Compound & Space group & Case & Theory & Remark & Result \\
\hline
MoP & P-6m2 & freestanding 1.12 nm (10-10) film, non-symmetric slab, 8 layers of atoms, phosphorus-terminated upper face decorated with ordered hydrogen adatoms at an areal density of 9.7 nm⁻² & PBEsol + non-self-consistent spin-orbit coupling on rescaled r2SCAN geometries & - & electronic density of states D(E_F) per atom of the conducting material 0.525 states/(eV atom) \\
α-quartz SiO2 & P3221 & silicon self-interstitial, charge +4, C1 symmetry, local vibrational mode: the only one found about its light atoms, mostly of atoms other than the defect's Si, in a phonon gap & r²SCAN & further local modes may be missing & fraction of the mode's kinetic energy on an O atom 1.75 Å from the defect's Si (larger fraction of 2 such atoms) 0.46; KE(O)/KE(mode) for O at 1.75 Å from defect Si (lower ratio of 2 such atoms) 0.40 \\
aqueous conversion of [Cd(HO2)(H2O)5]⁺ (octahedral, singlet, ligand bound by 1 O, protonated at O) to [Cd(H2O2)(OH)(H2O)4]⁺ (octahedral, singlet, ligand bound by 1 OH, protonated at O and coordinated O) & - & balanced by liquid water; ligand, in any protonation state: peroxide & LC-ωPBE-D3(BJ)/SMD//B3LYP-D4 with no outer waters & not checked against measurements; a structure keeps a stray imaginary mode & ΔG° at 25 °C -4.1 kJ mol⁻¹ \\
an isolated pair of neutral Sn and Sb atoms & - & lowest electronic state found, relative to the separate atoms & scalar-relativistic LDA & not checked against measurements & pair potential V(r) at r = 0.35 Å 9369.4 eV; pair potential V(r) at r = 0.4 Å 6531.8 eV; pair potential V(r) at r = 0.45 Å 4746.3 eV; pair potential V(r) at r = 0.5 Å 3524.1 eV; pair potential V(r) at r = 0.6 Å 1996.2 eV; pair potential V(r) at r = 0.7 Å 1161.6 eV \\
H/Si(100)-(2×1) at one H per dimer atom & - & reaction SiH3(NSi2H6) → SiH3* + NSi2H6* (opening one of the surface's Si-Si bonds), 10 Pa gas pressure, 1.18 nm² cell & transition-state theory on ωB97M-V//r2SCAN+rVV10 & r2SCAN+rVV10 missed its lab check on sticking probabilities; with estimated vibrations & log10(k/s⁻¹) from the adsorbed state at 250 °C -7.0 \\
H3O⁺-mediated Si–C bond hydrolysis in SiF3–CH3 (low-k SiCOH cluster model) in aqueous solution & - & 1 further explicit water, etchant at 1 mol/L, associative path & ωB97M-V/SMD//B3LYP-D4 & this method missed its lab check; a structure keeps a stray imaginary mode; with so few waters the separated reactants lie too high, so the etchant seems too reactive & G(product complex) − G(separated reactants) at 25 °C -8.8 kJ mol⁻¹ \\
a regular Si-O bond near the interface of Si4O5N2 on Si(001) & - & 0.7 Å into the Si from interface 1, total charge 0, reaction: Si-O + H2 → Si-H + H-O & r2SCAN+rVV10 & one path at one site in one model; not checked against measurements & E_IS − E(site⁰) − E(H2, gas) 0.39 eV; apparent activation energy relative to the separated neutral site and gas-phase H2 1.62 eV; energy of the reaction-path end point relative to the neutral site and H2 at infinite separation 0.40 eV \\
Hf0.5Zr0.5O2 in the monoclinic P21/c structure, cation sublattice 12.5% occupied by Nb and 3.12% vacant to compensate the dopant charge & - & fully relaxed Zr14Hf13Nb4O64 supercell, one special quasi-random structure & r²SCAN & not checked against measurements & mean electronic dielectric constant 4.85 \\